Calculated properties

rev-vdW-DF2 gives 3R-stacked bilayer WS2 (AbA BcB) (out-of-plane pressure of 1 GPa, stacking labeled bottom to top, anions in uppercase) (remark: not checked against measurements) a valence band maximum relative to the vacuum above of -5.515 eV and a conduction band minimum relative to the vacuum above of -4.174 eV. rev-vdW-DF2 gives a 4-layer stack of MoS2 in AbA BaB AbA BaB stacking (sites lettered from the bottom, anions in capitals) (remark: not checked against measurements) a valence band maximum relative to the vacuum above of -5.573 eV and a conduction band minimum relative to the vacuum above of -4.591 eV. rev-vdW-DF2 with spin-orbit coupling gives a 5-layer stack of BN in Ab Bc Ab Bc Cb stacking (stacking notation starts at the bottom, capitals mark anions) (remark: not checked against measurements) a valence band maximum relative to the vacuum above (at K) of -5.899 eV, a share of the valence band maximum on layer 1 from the bottom of 98 %, a share of the valence band maximum on layer 2 from the bottom of 0.00 %, a share of the valence band maximum on layer 3 from the bottom of 2 %, a share of the valence band maximum on layer 4 from the bottom of 0.00 % and a share of the valence band maximum on layer 5 from the bottom of 0.00 %. rev-vdW-DF2 with spin-orbit coupling predicts that a 5-layer stack of WSe2 in AbA CaC BcB CaC AcA stacking (stacking notation starts at the bottom, capitals mark anions) (remark: not checked against measurements) has a valence band maximum relative to the vacuum above (at K) of -5.032 eV, a share of the valence band maximum on layer 1 from the bottom of 99 %, a share of the valence band maximum on layer 2 from the bottom of 1 %, a share of the valence band maximum on layer 3 from the bottom of 0.00 %, a share of the valence band maximum on layer 4 from the bottom of 0.00 % and a share of the valence band maximum on layer 5 from the bottom of 0.00 %.